First-principles data

CdZnSe2 (space group R3m), +2% biaxial strain in the (0001) plane | DFT-LDA | average volume per atom: 25.0 Å³/atom
Co2Ni3Si10 (cobalt nickel silicide) (space group Immm, no. 71), +1.5% shear strain between [100] and [001] | DFT (PBE) | DOS near EF (about ±0.4 eV): 0.186 states/eV per atom | strain-induced change in total energy: 0.424 meV/atom | shearing stress: 0.700 GPa